ordered Sn₀.₂₅Ge₀.₇₅ (space group P-3m1), point defect In_Ge (site 2 of 3), 1/24 substitution by r²SCAN (remark: doubtful) => net spin magnetisation per cell 0.222 Bohr magnetons, largest on-site spin moment 0.014 Bohr magnetons